Calculated properties

According to rev-vdW-DF2, the reaction cyclo[CCCCHCH]* → CCHCHCC* on Al-terminated D023-ZrAl3(110) has a dTS(C–C) of the breaking bond of 2.38 Å, an abs(ν_imag) at the TS, rigid slab of 196 cm⁻¹, a net Bader charge of the adsorbate at the transition state of -3.36 e and a zero-point energy contribution to the forward activation barrier of -0.07 eV.